compound & space group & system & theory & remark & result \\
\hline
ordered K0.4Li0.6Br & #12 & - & GGA-PBEsol & - & hole eff. mass (directional harmonic avg.) 1.120 m_0 \\
MoCr3Al2C2 & P3m1 & +1% biaxial strain in the (10-10) plane & BLYP & - & density of states N(E) averaged over approximately E_F ± 0.2 eV 0.798 states/eV per atom \\
MnFePd2Ni4 & P4/mmm & - & GGA-PBEsol & - & density of states N(E) averaged over approximately E_F ± 0.2 eV 0.699 states/eV per atom; spin polarization around the Fermi energy -39.74 %; largest single-site spin moment (m_max) 3.422 μ_B \\
Mg3Sn2ZnO6 & P4mm & - & r²SCAN & - & electron band mass 0.37 m_0 \\
Ca2B2SiO7 & P-421m & -1% uniaxial strain along [100] & r²SCAN & - & electron band mass 0.59 m_0 \\
Al5Co2 & #166 & no spin & GGA-PBEsol & - & density of states N(E) averaged over approximately E_F ± 0.4 eV 0.677 states/eV per atom; energy difference ΔE relative to the calculation started from ferromagnetic (FM) order 10.99 meV per Co atom \\
CsTaBr6 & C2/m & - & PET-OMat-S (machine-learned potential) & - & min. optical phonon freq. at Γ (imag. as negative) 19.00 cm^-1 \\
CsRuO3 & R-3m & on the lattice of RbRuO3 & r²SCAN & - & average nearest-neighbour interatomic distance 2.136 angstrom; average Cs-site bond length (9 nearest neighbors) 2.962 angstrom \\
MgLu2S3 & P-3m1 & - & HSE03 & - & density of states N(E) averaged over approximately E_F ± 0.2 eV 0.220 states/eV per atom; Hill shear modulus 47.65 GPa; E_VRH 121.9 GPa; second-order elastic constant C11 146.0 GPa; second-order elastic constant C12 57.15 GPa; second-order elastic constant C13 69.35 GPa \\
AuCaF5 & #2 & - & GGA-PBEsol & - & E_form -2.27 eV per atom \\
ZrGeO4 & I-4m2 & - & mBJ & - & hole eff. mass (directional harmonic avg.) 5.115 m_0 \\
Cl4Sb4Se3Te & #156 & - & PET-OMAD-S+D3(BJ) (machine-learned potential) & without LO-TO splitting & highest optical phonon frequency at Γ 225 cm^-1 \\